compound, case, method, remark, result
dissociation of Mo(NH₃)P* into MoP* and NH₃* on Mo/N-terminated β-Mo₂N(001), -, harmonic transition-state theory on rev-vdW-DF2, this method missed its lab check on barriers, log10 of the forward rate constant in s⁻¹ (200 °C) 3.7; log10 of the forward rate constant in s⁻¹ (300 °C) 5.2; log10 of the forward rate constant in s⁻¹ (400 °C) 6.3
reaction Co(iPr-dad)2* → Co(CH3CH(CH3)NCHCNCH(CH3)CH3)(iPr-dad)* + H* on Co/Si-terminated CoSi(100) precovered with 5.1 Cl per nm², "1.56 nm² cell, iPr-dad: 1,4-diisopropyl-1,4-diazabutadiene", harmonic transition-state theory on optB88-vdW//rev-vdW-DF2, "the same calculation in rev-vdW-DF2 missed its lab check on clean surfaces' barriers; the barrier may be far too high, as the path may not begin at the reactant's lowest pose; may be too fast, as any rise to the separated fragments isn't counted", log10 of the forward rate constant in s⁻¹ (200 °C) 5.3; log10 of the forward rate constant in s⁻¹ (300 °C) 6.6; log10 of the forward rate constant in s⁻¹ (400 °C) 7.5
elementary step cyclo[CCH(O)CH₂CH₂CHCHCH₂CH₂]* + O* -> cyclo[CCH(O)CH₂CH₂CCHCH₂CH₂]* + OH* on the Ir(100) surface, -, harmonic transition-state theory on r2SCAN+rVV10//rev-vdW-DF2, the same calculation in rev-vdW-DF2 missed its lab check on barriers, "log10 of the forward rate constant in s⁻¹ (200 °C, per site at unit coverages) 0.9; log10 of the forward rate constant in s⁻¹ (300 °C, per site at unit coverages) 3.1; log10 of the forward rate constant in s⁻¹ (400 °C, per site at unit coverages) 4.6; log10 of the backward rate constant in s⁻¹ (300 °C, per site at unit coverages) -2.5"
the reaction Ti(N(CH3)2)3(Cp)* → Ti(N(CH3)2)3* + (Cp)* on Si-terminated C49-TiSi2(021) (axes a < c < b), -, harmonic transition-state theory on rev-vdW-DF2, "this method missed its lab check on barriers; only an estimate, as no saddle converged", "log10 of the forward rate constant in s⁻¹ (200 °C) 4.9; log10 of the forward rate constant in s⁻¹ (300 °C) 6.3; log10 of the forward rate constant in s⁻¹ (400 °C) 7.3; log10 of the backward rate constant in s⁻¹ (300 °C, per site at unit coverages) 0.3; log10 of the reaction probability per collision from the gas (300 °C) -4.4"
step AlF(ad) + H(ad) → HF(ad) + Al(ad) on the Pt (111) facet, -, harmonic transition-state theory on optB88-vdW//rev-vdW-DF2, "the same calculation in rev-vdW-DF2 missed its lab check on barriers; no saddle, and the path may rise further", "log10 of the forward rate constant in s⁻¹ (200 °C, per site at unit coverages) -10.6; log10 of the forward rate constant in s⁻¹ (300 °C, per site at unit coverages) -6.0; log10 of the forward rate constant in s⁻¹ (400 °C, per site at unit coverages) -2.7; log10 of the backward rate constant in s⁻¹ (300 °C, per site at unit coverages) 13.1"
CH₃C_ads → CH₂C_ads + H_ads on aluminum-terminated NiAl(100), -, harmonic transition-state theory on RPBE//rev-vdW-DF2, -, "log10 of the forward rate constant in s⁻¹ (200 °C) -2.1; log10 of the forward rate constant in s⁻¹ (300 °C) 0.4; log10 of the forward rate constant in s⁻¹ (400 °C) 2.2; log10 of the backward rate constant in s⁻¹ (300 °C, per site at unit coverages) 2.8"
reaction Ru(acac)2(CO)2* → Ru(CH3C(O)CC(CH3)O)(acac)(CO)2* + H* on Al-terminated RuAl(100), acac: acetylacetonate, harmonic transition-state theory on RPBE//rev-vdW-DF2, "the barrier may be far too high, as the path may not begin at the reactant's lowest pose", log10 of the forward rate constant in s⁻¹ (200 °C) -4.1; log10 of the forward rate constant in s⁻¹ (300 °C) -1.3; log10 of the forward rate constant in s⁻¹ (400 °C) 0.7
"Ta(CH₃)₃Cl₂* → Ta(CH₃)₃Cl* + Cl* on H-precovered, Si-terminated TaSi₂(101̄2) (13.8 H/nm²)", 1.53 nm² cell, harmonic transition-state theory on optB88-vdW//rev-vdW-DF2, "the same calculation in rev-vdW-DF2 missed its lab check on clean surfaces' barriers; the surface itself rearranges; may be too fast, as any rise to the separated fragments isn't counted", "log10 of the forward rate constant in s⁻¹ (200 °C) 1.8; log10 of the forward rate constant in s⁻¹ (300 °C) 3.6; log10 of the forward rate constant in s⁻¹ (400 °C) 4.8; log10 of the reaction probability per collision from the gas (300 °C, if the layer doesn't block it) -7.8"
the reaction SiH3CH3* → SiH2CH3* + H* on Si-terminated tetragonal WSi2(112) precovered with 8.0 Cl per nm², 1.24 nm² cell, harmonic transition-state theory on r2SCAN+rVV10//rev-vdW-DF2, "the same calculation in rev-vdW-DF2 missed its lab check on clean surfaces' barriers; the surface itself rearranges; the layer rearranges into a lower form than its reference; the layer has a lower arrangement that the search missed; counts from the reactant's rearranged layer; the top may be too high, as its layer is in a higher form than the reactant's; may include a further rebuilding of the surface", log10 of the forward rate constant in s⁻¹ (200 °C) -7.8; log10 of the forward rate constant in s⁻¹ (300 °C) -4.5; log10 of the forward rate constant in s⁻¹ (400 °C) -2.1
the reaction Ru(chd)(CO)* → Ru(CO)* + chd* on Ru(10-15), "chd: 1,3-cyclohexadiene", harmonic transition-state theory on r2SCAN+rVV10//rev-vdW-DF2, "the same calculation in rev-vdW-DF2 missed its lab check on barriers; an adsorbate's ring lies on the surface, and has nearly left its metal", log10 of the forward rate constant in s⁻¹ (200 °C) 5.9; log10 of the forward rate constant in s⁻¹ (300 °C) 7.3; log10 of the forward rate constant in s⁻¹ (400 °C) 8.3
reaction Si₂H₆* → SiH₃SiH₂* + H* on Si-terminated NbSi₂(101̄2) precovered with 7.8 CH₃O per nm², 1.53 nm² cell, harmonic transition-state theory on optB88-vdW//rev-vdW-DF2, "the same calculation in rev-vdW-DF2 missed its lab check on clean surfaces' barriers; the surface itself rearranges; an adsorbed state may be short-lived; it may split as it lands; the barrier may be far too high, as the top wasn't joined to the reactant; no saddle, as the path falls straight to the products", log10 of the forward rate constant in s⁻¹ (200 °C) -4.0; log10 of the forward rate constant in s⁻¹ (300 °C) -1.7; log10 of the forward rate constant in s⁻¹ (400 °C) 0.0
elementary step CH₃CH* → CH₂CH* + H* at the Si/Ti-terminated (0001) surface of Ti₅Si₃, -, harmonic transition-state theory on r2SCAN+rVV10//rev-vdW-DF2, "the same calculation in rev-vdW-DF2 missed its lab check on barriers; run without spin, with rev-vdW-DF2's change with spin added; the program warned about an electronic state", "log10 of the forward rate constant in s⁻¹ (200 °C) 4.8; log10 of the forward rate constant in s⁻¹ (300 °C) 6.3; log10 of the forward rate constant in s⁻¹ (400 °C) 7.3; log10 of the backward rate constant in s⁻¹ (300 °C, per site at unit coverages) -4.4"
reaction Al(hfac)(CH3)2* → Al(hfac)(CH3)* + CH3* on Al/Cu-terminated θ-CuAl2(101), hfac: hexafluoroacetylacetonate, harmonic transition-state theory on r2SCAN+rVV10//rev-vdW-DF2, "the same calculation in rev-vdW-DF2 missed its lab check on barriers; the barrier may be far too high, as the top wasn't joined to the reactant; no saddle, as the path falls straight to the products", "log10 of the forward rate constant in s⁻¹ (200 °C) 6.1; log10 of the forward rate constant in s⁻¹ (300 °C) 7.2; log10 of the forward rate constant in s⁻¹ (400 °C) 7.9; log10 of the backward rate constant in s⁻¹ (300 °C, per site at unit coverages) 2.2; log10 of the reaction probability per collision from the gas (300 °C) 0.0"
reaction MoOCl₄* → MoCl₄* + O* on Si-terminated Mo₃Si(110) precovered with 5.9 CH₃ per nm², 1.35 nm² cell, harmonic transition-state theory on r2SCAN+rVV10//rev-vdW-DF2, "the same calculation in rev-vdW-DF2 missed its lab check on clean surfaces' barriers; the layer rearranges into a higher form than its reference, and a lower one may exist; may be too fast, as any rise to the separated fragments isn't counted", "log10 of the forward rate constant in s⁻¹ (200 °C) 6.5; log10 of the forward rate constant in s⁻¹ (300 °C) 7.6; log10 of the forward rate constant in s⁻¹ (400 °C) 8.3; log10 of the reaction probability per collision from the gas (300 °C, if the layer doesn't block it) 0.0"
"TaF₅* → TaF₄* + F* on Ta-precovered, Al-terminated Al₃Ta(110) (17.9 Ta/nm²)", 1.4 nm² cell, harmonic transition-state theory on optB88-vdW//rev-vdW-DF2, "the same calculation in rev-vdW-DF2 missed its lab check on clean surfaces' barriers; an adsorbed state may be short-lived; it may split as it lands; may be too fast, as any rise to the separated fragments isn't counted", log10 of the forward rate constant in s⁻¹ (200 °C) 11.1; log10 of the forward rate constant in s⁻¹ (300 °C) 11.3; log10 of the forward rate constant in s⁻¹ (400 °C) 11.5
reaction Ni(CH3NC(CH3)NCH2)(Me-amd)* → Ni(Me-amd)* + CH3NC(CH3)NCH2* on Al-terminated Ni2Al3(10-11), "Me-amd: N,N'-dimethylacetamidinate", harmonic transition-state theory on r2SCAN+rVV10//rev-vdW-DF2, the same calculation in rev-vdW-DF2 missed its lab check on barriers, "log10 of the forward rate constant in s⁻¹ (200 °C) 3.5; log10 of the forward rate constant in s⁻¹ (300 °C) 5.3; log10 of the forward rate constant in s⁻¹ (400 °C) 6.6; log10 of the backward rate constant in s⁻¹ (300 °C, per site at unit coverages) -1.3"
the reaction Hf(NH3)I3* → Hf(NH2)I3* + H* on Hf/N-terminated HfN(100), -, harmonic transition-state theory on r2SCAN+rVV10//rev-vdW-DF2, "the same calculation in rev-vdW-DF2 missed its lab check on barriers; the barrier may be too low, as DFT didn't follow the whole path", "log10 of the forward rate constant in s⁻¹ (200 °C) 10.2; log10 of the forward rate constant in s⁻¹ (300 °C) 10.5; log10 of the forward rate constant in s⁻¹ (400 °C) 10.8; log10 of the backward rate constant in s⁻¹ (300 °C, per site at unit coverages) -7.4"
WCl₃* dissociation to WCl₂* + Cl* at the (110) surface of tungsten, -, harmonic transition-state theory on r2SCAN+rVV10//rev-vdW-DF2, the same calculation in rev-vdW-DF2 missed its lab check on barriers; the saddle is mainly another motion than the bond's breaking, "log10 of the forward rate constant in s⁻¹ (200 °C) 8.3; log10 of the forward rate constant in s⁻¹ (300 °C) 9.1; log10 of the backward rate constant in s⁻¹ (300 °C, per site at unit coverages) 0.5"
the reaction SiH3N(C(CH3)(NCH(CH3)2))(CH(CH3)2)* → iPr-amd* + SiH3* on Si-terminated NiSi2(111), "iPr-amd: N,N'-diisopropylacetamidinate", harmonic transition-state theory on optB88-vdW//rev-vdW-DF2, "the same calculation in rev-vdW-DF2 missed its lab check on barriers; a lower, chelated state may have been missed", log10 of the forward rate constant in s⁻¹ (200 °C) 6.7; log10 of the forward rate constant in s⁻¹ (300 °C) 7.4; log10 of the forward rate constant in s⁻¹ (400 °C) 7.9
reaction Rh(C2H4)2(acac)* → Rh(C2H4)(acac)* + C2H4* on Rh(111) precovered with 7.6 CO per nm², "1.57 nm² cell, acac: acetylacetonate", harmonic transition-state theory on optB88-vdW//rev-vdW-DF2, "the same calculation in rev-vdW-DF2 missed its lab check on clean surfaces' barriers; the barrier may be far too high, as the path may not begin at the reactant's lowest pose; a lower path may have been missed; no saddle was found on the path; may be too fast, as any rise to the separated fragments isn't counted", log10 of the forward rate constant in s⁻¹ (200 °C) 8.7; log10 of the forward rate constant in s⁻¹ (300 °C) 10.1; log10 of the forward rate constant in s⁻¹ (400 °C) 11.0
the reaction MoOCl3* → MoCl3* + O* on Mo(110) precovered with 8.0 Cl per nm², 1.12 nm² cell, harmonic transition-state theory on rev-vdW-DF2, "this method missed its lab check on clean surfaces' barriers; the layer rearranges into a higher form than its reference, and a lower one may exist; may be too fast, as any rise to the separated fragments isn't counted", "log10 of the forward rate constant in s⁻¹ (200 °C) 3.9; log10 of the forward rate constant in s⁻¹ (300 °C) 5.5; log10 of the forward rate constant in s⁻¹ (400 °C) 6.6; log10 of the reaction probability per collision from the gas (300 °C, if the layer doesn't block it) -6.5"
H elimination from adsorbed Si₃H₈ to adsorbed SiH₃SiHSiH₃ on Si-terminated CoSi₂(111) carrying 4.0 Cp/nm², 1.49 nm² cell, harmonic transition-state theory on optB88-vdW//rev-vdW-DF2, "the same calculation in rev-vdW-DF2 missed its lab check on clean surfaces' barriers; the layer has a lower arrangement that the search missed; the barrier may be too high, as the path starts above the reactants' lowest state", "log10 of the forward rate constant in s⁻¹ (200 °C) -3.5; log10 of the forward rate constant in s⁻¹ (300 °C) -0.9; log10 of the forward rate constant in s⁻¹ (400 °C) 0.9; log10 of the reaction probability per collision from the gas (300 °C, if the layer doesn't block it) -11.4"
reaction Mo((CH3)3CN)2(N(CH3)2)2* → Mo((CH3)3CN)2(CH3NCH2)(N(CH3)2)* + H* on Si-terminated tetragonal MoSi2(112) precovered with 1.8 (CH3)3CN per nm², 1.65 nm² cell, harmonic transition-state theory on rev-vdW-DF2, "this method missed its lab check on clean surfaces' barriers; the surface itself rearranges; the barrier may be far too high, as the path may not begin at the reactant's lowest pose; only an estimate, as no saddle converged; may be too fast, as any rise to the separated fragments isn't counted", log10 of the forward rate constant in s⁻¹ (200 °C) 6.5; log10 of the forward rate constant in s⁻¹ (300 °C) 7.7; log10 of the forward rate constant in s⁻¹ (400 °C) 8.5
the reaction Ru(CO)4* → Ru(CO)3* + CO* on Ru/Si-terminated CsCl-type RuSi(110) precovered with 3.1 N(CH3)2 per nm², 0.97 nm² cell, harmonic transition-state theory on RPBE//rev-vdW-DF2, "the surface itself rearranges; may be too fast, as any rise to the separated fragments isn't counted", "log10 of the forward rate constant in s⁻¹ (200 °C) 3.0; log10 of the forward rate constant in s⁻¹ (300 °C) 4.6; log10 of the forward rate constant in s⁻¹ (400 °C) 5.7; log10 of the reaction probability per collision from the gas (300 °C, if the layer doesn't block it) -4.7"